compound; space group; system; theory; remark; result
K2Ag2SnTe4; Fmm2, No. 42; -; r2SCAN+rVV10; -; theoretical band gap 0.54 eV
La3SnO2; I4/mmm; (105) surface; r2SCAN meta-GGA; -; surface energy 0.84 J/m²
Ti3NbSn2C2; P3m1, No. 156; -; r2SCAN+rVV10; -; compression modulus 158 GPa
Lu6In5SbO18; Cm, No. 8; -; r2SCANh; -; magnetic moment per atom 0.00 Bohr magnetons per atom
CdAlSbSe; R3m; (11-20) surface; HSE06, as a correction to r2SCAN+rVV10; -; "HSE06 ionisation potential (IP) 5.40 eV; E_vac − EC (HSE06) 4.13 eV"
Mg3ZnO4; Pm-3m, No. 221; (100) surface; r2SCAN meta-GGA; from the mean of two faces 0.3 eV apart; "E_vac − E_CBM (semilocal DFT) 1.50 eV; semilocal IP 4.55 eV"
Li2ZnSnSe4; Pc, No. 7; (010) surface; r2SCAN meta-GGA; -; surface energy 0.29 J/m²
Bi2TeO6; C2/c, No. 15; -; HSE06 hybrid DFT; -; magnetic moment per atom 0.00 Bohr magnetons per atom
HfTi4Se10; P-3m1, No. 164; -; r2SCAN+rVV10; -; cell volume per atom 22.7 Å^3/atom
Tl6Te3S; C2/m; (001) surface; r2SCAN meta-GGA; -; surface energy 0.13 J/m²
NaAg7Cd16Ga8S32; Cm, No. 8; (100) surface; r2SCAN meta-GGA; -; surface energy 0.41 J/m²
half-Heusler LiAlSi; -; -; G0W0 with the Wannier-Mott model (from r2SCAN); with the binding by the Wannier-Mott model; lowest zero-momentum exciton energy EX (G0W0/BSE) 2.42 eV